formula, symmetry, system, theory, result
hafnium titanate (HfTiO4), #51, 2/2 superlattice, DFT (PBEsol), average bond length from Hf to its 6 closest atoms 2.063 angstrom
Hf2CN, C2/m, -, DFT (r2SCAN), average bond length from Hf to its 6 closest atoms 2.293 angstrom
ZrHfSe2Te2, #12, 2/2 superlattice, PBE+D3(BJ), average bond length from Hf to its 6 closest atoms 2.771 angstrom; average bond length from Zr to its 6 closest atoms 2.789 angstrom